crystal	space group	system	method	remark	result
beta-SbO2	C2/c	(001) surface, 3.9 Å film	DFT (PBEsol)	-	work function 6.07 eV
monoclinic ordered HfTe$_{1.5}$S$_{1.5}$	Pm, No. 6	two-dimensional crystal, layer count 3	PBE+D3(BJ)	-	mean distance to the nearest neighbour 2.615 Å; height between the outermost atoms 25.91 Å; mean spacing of the layers 9.563 Å
Ca6Ge2SO	C2/m	-	DFT (PBEsol)	-	bulk modulus 50 GPa
Pb5SSe2Te2	R3m	(010) surface, 6.6 Å film	DFT (PBEsol)	-	theoretical band gap 0.51 eV
α-yttrium(10-10)	-	film 18.7 angstroms in thickness	rVV10	doubtful: it includes the strain energy of another functional's geometry	surface energy 1.09 J/m2
Be3CdS3Se	R3m	(11-20) surface, 7.2 Å film	r2SCAN meta-GGA	-	electron affinity 3.21 eV
trigonal hafnium zirconium sulfide HfZr$_{2}$S$_{6}$(11-20)	P-3m1, No. 164	film 7.0 angstroms in thickness	DFT (PBEsol)	-	theoretical smallest direct gap 0.928 eV
Ru3Rh	P-6m2	Au substituting for Ru (next to 12 Ru), under -0.5% of biaxial strain in the (0001) plane, 16.7% Au	r2SCAN meta-GGA	-	density of states within about 0.4 eV of the Fermi level 1.028 states/eV per atom
rhombohedral Ba$_{2}$N (dibarium nitride)	R-3m, No. 166	-	DFT (PBEsol)	-	density of states within about 0.2 eV of the Fermi level 0.662 states/eV per atom; mean Fermi velocity 2.780 10⁵ m/s
rhombohedral ordered CaSe$_{0.5}$Te$_{0.5}$(11-20)	R-3m, No. 166	film 6.5 angstroms in thickness	DFT (PBE)	-	surface energy 0.71 J/m2
2H-niobium diselenide	-	two-dimensional crystal, layer count 2	LDA (VWN)	-	density of states within about 0.2 eV of the Fermi level 0.911 states/eV per atom
TaWTe4	P-6m2	neutral W vacancy, 24-atom cell, from the pure elements	WC	doubtful: it includes the strain energy of another functional's geometry	formation energy 2.48 eV
tetragonal CoNi$_{2}$Cu$_{2}$ intermetallic	I4/mmm, No. 139	(110) face, film 5.3 angstroms in thickness	DFT (PBEsol)	-	surface energy 2.41 J/m2
monoclinic yttrium scandium indium nitride Y$_{3}$Sc$_{2}$InN$_{6}$	P2/m, No. 10	neutral vacant Sc site ($\mathrm{Va_{Sc}}$), 24-atom supercell	DFT-LDA	doubtful: the moment doesn't fit the electron count, so bands are partly filled on this k-mesh	theoretical widest gap near the Fermi level 1.102 eV; theoretical gap between filled and empty levels 0.000 eV
trigonal ordered CuIn$_{0.5}$Al$_{0.5}$O$_{2}$	P-3m1, No. 164	neutral Al antisite on the Cu site ($\mathrm{Al_{Cu}}$), 32-atom supercell	DFT (PBEsol)	-	mean outward shift of the defect site's first shell of neighbours -0.077 Å; largest shift of a host atom 0.175 Å
rhombohedral ordered Mg$_{0.2}$Zn$_{0.8}$S$_{0.2}$Se$_{0.8}$(11-20)	R3m, No. 160	film 4.0 angstroms in thickness	vdW-DF-C09	doubtful: it includes the strain energy of another functional's geometry	surface energy 0.53 J/m2